Computed values

Compound  Space group  Theory  Calculated energy gap [eV]
orthorhombic intermetallic Mn2CoSn  Pmm2, #25  DFT-PBE  0.0